Computed values

Calculations on Cu [Cmcm, orthorhombic] with WC (remark: doubtful: it includes the strain energy of another functional's geometry) yield a relative total energy (I4/mmm phase taken as zero) of 114.7 meV atom⁻¹.
With EAM (force field), we obtain for dhcp Co [P63/mmc] a relative total energy (I4/mmm phase taken as zero) of -59.80 meV atom⁻¹.
With r²SCAN+D3(BJ), we obtain for BaS2 [Cmce, orthorhombic] a relative total energy (I4/mmm phase taken as zero) of -6.08 meV atom⁻¹.
With LAK, we obtain for NaSn2 [Fmmm, orthorhombic] (remark: doubtful: it includes the strain energy of another functional's geometry) a relative total energy (I4/mmm phase taken as zero) of 43.96 meV atom⁻¹.
With DFT (r2SCAN), we obtain for tetragonal Bi4Ti3O12 (started as Fmmm) a relative total energy (I4/mmm phase taken as zero) of 0.00 meV atom⁻¹.
With DFT (PBEsol), we obtain for Nb2O5 [P2/m, monoclinic] a relative total energy (I4/mmm phase taken as zero) of -122.1 meV atom⁻¹.
With WC, we obtain for Pd [Cmcm] (remark: doubtful: it includes the strain energy of another functional's geometry) a relative total energy (I4/mmm phase taken as zero) of 121.6 meV atom⁻¹.
Calculations on HgI [Fm-3m, cubic] with rSCAN (remark: doubtful: it includes the strain energy of another functional's geometry) yield a relative total energy (I4/mmm phase taken as zero) of 213.6 meV atom⁻¹.
Calculations on α-cristobalite SiO2 [P41212, tetragonal] with TPSS (remark: doubtful: it includes the strain energy of another functional's geometry) yield a relative total energy (I4/mmm phase taken as zero) of -0.25 meV atom⁻¹.
Calculations on rock-salt LiCl [Fm-3m] with DFT (LDA) yield a relative total energy (I4/mmm phase taken as zero) of -75.69 meV atom⁻¹.
Calculations on BaC2 [C2/c, monoclinic] with DFT (PBEsol) yield a relative total energy (I4/mmm phase taken as zero) of -14.03 meV atom⁻¹.